- hexagonal HfPtIn (P-62m): DFT (PBEsol) calculated E_g 0.0 eV
- Zn2SnGeN4 (Pmn21), +2.25% biaxial strain in the (010) plane: r2SCAN meta-GGA calculated E_g 0.9 eV